Within WC, W6Mo (I4/mmm, #139) is found to have a density of states N(E) averaged over approximately EF ± 0.2 eV of 0.498 states/eV per atom.
Within HSE12s, the ZrPd2Si2(010) surface (Cmc2_1, #36) (film 22.4 angstroms in thickness) is found to have a density of states N(E) averaged over approximately EF ± 0.2 eV of 0.350 states/eV per atom.
CaTaIr (P4/nmm, #129) was studied in GGA-PBEsol, where its density of states N(E) averaged over approximately EF ± 0.2 eV equals 0.659 states/eV per atom.
the CoAl3(10-10) surface (P-3m1, #164) (film 14.6 angstroms in thickness) was studied in r²SCAN, where its density of states N(E) averaged over approximately EF ± 0.2 eV equals 0.468 states/eV per atom, its spin polarization around the Fermi energy equals -19.27 % and its highest spin moment of any atom equals 1.190 Bohr magnetons.
the Sc5RuPd4(110) surface (P4/mmm, #123) (film 4.6 angstroms in thickness) was studied in vdW-DF-C09, where its density of states N(E) averaged over approximately EF ± 0.2 eV equals 0.662 states/eV per atom.
A 2D sheet of NbMoSe2Te2 (Cm, #8) (number of layers: 1) was studied in rev-vdW-DF2, where its density of states N(E) averaged over approximately EF ± 0.2 eV equals 0.844 states/eV per atom.
the Pd2NiAu(11-20) surface (R-3m, #166) (film 5.5 angstroms in thickness) was studied in HSE12s, where its density of states N(E) averaged over approximately EF ± 0.2 eV equals 0.231 states/eV per atom, its spin polarization around the Fermi energy equals -14.43 % and its highest spin moment of any atom equals 1.641 Bohr magnetons.
Within WC, Pb2CdSSe2 (I4mm, #107) is found to have a density of states N(E) averaged over approximately EF ± 0.2 eV of 0.074 states/eV per atom.
Within HISS, the RuCoNi(100) surface (C2/m, #12) (film 10.5 angstroms in thickness) is found to have a density of states N(E) averaged over approximately EF ± 0.2 eV of 0.297 states/eV per atom, a spin polarization around the Fermi energy of -11.90 % and a highest spin moment of any atom of 2.095 Bohr magnetons.
Within optB88-vdW, Au2Zn2In (I4/mmm, #139) is found to have a density of states N(E) averaged over approximately EF ± 0.2 eV of 0.331 states/eV per atom.
the ZrPt2Si2(100) surface (P4/nmm, #129) (film 5.8 angstroms in thickness) was studied in optPBE-vdW, where its density of states N(E) averaged over approximately EF ± 0.2 eV equals 0.643 states/eV per atom.
Within r²SCAN, a slab model of the (10-10) surface of MgYAl (t ≈ 9 Å, outermost Y atoms replaced with Lu) is found to have a density of states N(E) averaged over approximately EF ± 0.2 eV of 1.038 states/eV per atom.
A slab model of the (100) surface of LaCoNiP2 (t ≈ 8 Å, outermost La atoms replaced with Sc) was studied in HSE, where its density of states N(E) averaged over approximately EF ± 0.2 eV equals 0.312 states/eV per atom.
the Hf2TiAl3(10-10) surface (P6_3/mmc, #194) (film 4.6 angstroms in thickness) was studied in r²SCAN, where its density of states N(E) averaged over approximately EF ± 0.2 eV equals 1.100 states/eV per atom.
A slab model of the (100) surface of YNi2Sb2 (around 9 Å in thickness, indices relative to the ordered structure's axes, outermost Ni exchanged for Fe) was studied in HSE, where its density of states N(E) averaged over approximately EF ± 0.2 eV equals 0.303 states/eV per atom, its spin polarization around the Fermi energy equals 12.57 % and its highest spin moment of any atom equals 2.946 Bohr magnetons.
the CaFe2Si2(101) surface (I4/mmm, #139) (film 7.2 angstroms in thickness) was studied in LDA, where its density of states N(E) averaged over approximately EF ± 0.2 eV equals 0.860 states/eV per atom, its spin polarization around the Fermi energy equals -20.19 % and its highest spin moment of any atom equals 1.745 Bohr magnetons.
Within GGA-PBEsol, the La8Zn(110) surface (I4/mmm, #139) (film 7.5 angstroms in thickness) is found to have a density of states N(E) averaged over approximately EF ± 0.2 eV of 1.575 states/eV per atom.
Within HISS, the Ta5WMo6(001) surface (Immm, #71) (film 20.3 angstroms in thickness) is found to have a density of states N(E) averaged over approximately EF ± 0.2 eV of 0.565 states/eV per atom.
Within GGA-PBEsol, the UAsTe(100) surface (P4/nmm, #129) (film 4.1 angstroms in thickness) is found to have a density of states N(E) averaged over approximately EF ± 0.2 eV of 2.168 states/eV per atom, a spin polarization around the Fermi energy of 99.29 % and a highest spin moment of any atom of 1.170 Bohr magnetons.
Within r2SCAN+rVV10, SnGe2 (Imma, #74) is found to have a density of states N(E) averaged over approximately EF ± 0.2 eV of 0.053 states/eV per atom.
the VRh2Pt(100) surface (Ama2, #40) (film 8.6 angstroms in thickness) was studied in HSE, where its density of states N(E) averaged over approximately EF ± 0.2 eV equals 0.614 states/eV per atom.
Within r2SCAN+D3(BJ), a 2D sheet of ordered TiSnS0.5Se3.5 (Cm, #8) (number of layers: 1) is found to have a density of states N(E) averaged over approximately EF ± 0.2 eV of 0.169 states/eV per atom.
Within GGA-PBEsol, the KAu3Sn3(010) surface (Pmmn, #59) (film 11.5 angstroms in thickness) is found to have a density of states N(E) averaged over approximately EF ± 0.2 eV of 0.376 states/eV per atom.
Within LDA, Au2Bi3 (P6_3/mmc, #194) (remark: doubtful) is found to have a density of states N(E) averaged over approximately EF ± 0.2 eV of 0.454 states/eV per atom.